DFT results

DFT-PBEsol run on Au2Ga2Sb (I4/mmm), wavelength: 633, thickness: 10 finished: mean absorption of a small sphere in water from 400 to 700 nm = 9.6 μm² per μm³, mean absorption of a small sphere in water from 700 to 1350 nm = 2.6 μm² per μm³, mean ε2 of the transitions between bands from 800 to 2500 nm = 56.2
DFT (r2SCAN) run on SrPt2Ga2 (P4/nmm), wavelength: 633, thickness: 10 finished: mean absorption of a small sphere in water from 400 to 700 nm = 27.7 μm² per μm³, mean absorption of a small sphere in water from 700 to 1350 nm = 4.9 μm² per μm³, mean ε2 of the transitions between bands from 800 to 2500 nm = 44.5
DFT-PBEsol run on Ba2Pt4Sb2S (P-3m1), wavelength: 633, thickness: 10 finished: mean absorption of a small sphere in water from 400 to 700 nm = 22.2 μm² per μm³, mean absorption of a small sphere in water from 700 to 1350 nm = 7.1 μm² per μm³, mean ε2 of the transitions between bands from 800 to 2500 nm = 20.9
DFT (r2SCAN) run on KIr2Ge2 (I4/mmm), wavelength: 633, thickness: 10 finished: mean absorption of a small sphere in water from 400 to 700 nm = 16.5 μm² per μm³, mean absorption of a small sphere in water from 700 to 1350 nm = 9.0 μm² per μm³, mean ε2 of the transitions between bands from 800 to 2500 nm = 10.4